[r²SCAN+U] NiHfF6 [R-3]: incompressibility = 15 GPa
[r2SCAN] Ir5 La1 Si2 [Immm, orthorhombic]: atomic volume = 16 Å^3/atom